Calculated properties

r²SCAN predicts that AgCa2LaS4 [No. 65] has an E_f of -2.0 eV per atom. rev-vdW-DF2 predicts that BiF3 [Cmcm] has an E_f of -2.5 eV per atom. Experimentally, BiF3 (phase not stated) has a formation enthalpy of -910.8 kJ/mol (298 K).